{"compound": "NaAg11Sb4O16", "space_group": "P2", "method": "SevenNet-0 (machine-learned potential)", "remark": "doubtful: the cell and its end members may not have kept one structure", "enthalpy of mixing ΔH_mix from the P4122 end members Ag3SbO4 and Na3SbO4 [meV per atom]": -3.127}